CdTe, ($\mathrm{Na_{Cd}}$ + $\mathrm{H_{i}}$) complex, charge 0, C3v symmetry, local vibrational mode: the highest of 4, mainly a stretch of Te-H
functional: DFT-r2SCAN
1D anharmonic fundamental frequency along this mode: 1996 cm^-1
anharmonic v = 0 → 2 transition wavenumber: 3905 cm^-1
ν$_{anh}$(0→1) with D replacing H: 1435 cm^-1
anharmonic H/D frequency ratio: 1.391
relative anharmonic correction to the harmonic frequency: -4.1 %

monoclinic HfO$_2$ (P2$_1$/c), ($\mathrm{W_{Hf}}$ + $\mathrm{H_{i}}$) complex, charge 0, C1 symmetry, local vibrational mode: the highest of 3, mainly a stretch of W-H
functional: DFT-r2SCAN
1D anharmonic fundamental frequency along this mode: 2098 cm^-1
anharmonic v = 0 → 2 transition wavenumber: 4140 cm^-1
ν$_{anh}$(0→1) with D replacing H: 1501 cm^-1
anharmonic H/D frequency ratio: 1.398
relative anharmonic correction to the harmonic frequency: -2.7 %

GaAs, ($\mathrm{B_{Ga}}$ + $\mathrm{H_{i}}$) complex, charge -1, C3v symmetry, local vibrational mode: the highest of 4, mainly a stretch of B-H
functional: DFT-r2SCAN
1D anharmonic fundamental frequency along this mode: 2339 cm^-1
anharmonic v = 0 → 2 transition wavenumber: 4563 cm^-1
ν$_{anh}$(0→1) with D replacing H: 1740 cm^-1
anharmonic H/D frequency ratio: 1.344
relative anharmonic correction to the harmonic frequency: -4.7 %

h-BN, ($\mathrm{Mg_{B}}$ + $\mathrm{H_{i}}$) complex, at the measured lattice, charge +1, C1 but nearly Cs symmetry, local vibrational mode: the only one, mainly a stretch of N-H
functional: DFT-r2SCAN
1D anharmonic fundamental frequency along this mode: 3275 cm^-1
anharmonic v = 0 → 2 transition wavenumber: 6391 cm^-1
ν$_{anh}$(0→1) with D replacing H: 2426 cm^-1
anharmonic H/D frequency ratio: 1.350
relative anharmonic correction to the harmonic frequency: -4.5 %

α-quartz GeO$_2$ (P3$_1$21), ($\mathrm{Vac_{O}}$ + $\mathrm{H_{i}}$) complex, charge -1, C2 symmetry, local vibrational mode: the highest of 4, mainly a stretch of O-H
functional: DFT-r2SCAN
remark: the structure may be metastable in r2SCAN
1D anharmonic fundamental frequency along this mode: 3518 cm^-1
anharmonic v = 0 → 2 transition wavenumber: 6868 cm^-1
ν$_{anh}$(0→1) with D replacing H: 2591 cm^-1
anharmonic H/D frequency ratio: 1.358
relative anharmonic correction to the harmonic frequency: -4.4 %